When As2La6PS3 (space group C2/m, No. 12) is calculated with r2SCAN+rVV10, the bulk modulus is 80 GPa.
We ran r2SCAN on Sc6Ga2C (scandium gallium carbide) (space group Fm-3m, No. 225) and found that its bulk modulus is 80 GPa.
We ran r2SCAN on La3TlC (lanthanum thallium carbide) (space group Pm-3m, No. 221) and found that its bulk modulus is 59 GPa.
We ran r2SCAN on the La-Ir-In compound La3IrIn5 (space group P-62m, No. 189) and found that its bulk modulus is 65 GPa.
We ran r2SCAN on Sc6MnP2 (scandium manganese phosphide) (space group P-62m, No. 189) and found that its bulk modulus is 79 GPa.
We ran r2SCAN on the V-Mn-Ru-Ga compound VMnRuGa (space group F-43m, No. 216) and found that its bulk modulus is 166 GPa.
When NaV2O4 (sodium vanadium oxide) (space group C2/c, No. 15) is calculated with r2SCAN+U, the bulk modulus is 83 GPa.
When the Tm-Pd-Sn compound TmPdSn (space group P-62m, No. 189) is calculated with r2SCAN, the bulk modulus is 108 GPa.
We ran r2SCAN on ErO(OH) (space group P21/m) and found that its bulk modulus is 126 GPa.
We ran r2SCAN on Hf6PdSn2 (space group P-62m) and found that its bulk modulus is 130 GPa.
When LaNi2Ge (lanthanum nickel germanide) (space group R-3m, No. 166) is calculated with r2SCAN, the bulk modulus is 102 GPa.
We ran r2SCAN+rVV10 on WMo3Te2Se6 (space group P3m1) and found that its bulk modulus is 48 GPa.